DFT results

PET-MAD (a learned potential) predicts that Cu Σ5(210) GB + 2 C_i (sites 1, 3) in a ×2 cell has a segregation energy normalized by the number of defects of -0.312 eV, an interfacial energy of the grain boundary of 0.622 J/m2 and an excess volume ΔV/A of 0.622 angstrom. r2SCAN meta-GGA predicts that Mo Σ11(113) GB + C (interstitial, site 2) has a segregation energy normalized by the number of defects of -2.01 eV, an interfacial energy of the grain boundary of 1.06 J/m2, an excess volume ΔV/A of 0.404 angstrom and a specific grain boundary resistance of 1.008 fΩ m². PET-MAD (a learned potential) predicts that a Σ9(114) grain boundary in Cu with S in hole 1 has a segregation energy normalized by the number of defects of 0.0730 eV, an interfacial energy of the grain boundary of 0.728 J/m2 and an excess volume ΔV/A of 0.845 angstrom. PET-MAD (a learned potential) predicts that a Σ17(334) grain boundary in W with B in hole 1, in a 2-fold cell has a segregation energy normalized by the number of defects of -2.69 eV, an interfacial energy of the grain boundary of 1.58 J/m2 and an excess volume ΔV/A of 0.344 angstrom.